Simulation summary

Task: estimate the rev-vdW-DF2 result for the transition state for diffusion of S into the Si-terminated ZrSi2(021) surface (axes c < a < b, 1.6 S atoms/nm², between its most stable site on the surface and that up to 2.58 Å deep).
Answer: height of S above the clean surface's top atoms -2.26 Å, distance from S to the nearest Si 2.17 Å, distance from S to the nearest Zr 2.45 Å and Bader charge of S -1.37 e

Q: What does rev-vdW-DF2 give for the S adatom on the Si-terminated NiSi2(111) surface (2.0 S atoms/nm², most stable site)?
A: The height of S above the clean surface's top atoms is 1.41 Å, the distance from S to the nearest Ni is 2.31 Å, the distance from S to the nearest Si is 2.33 Å and the Bader charge of S is -0.86 e.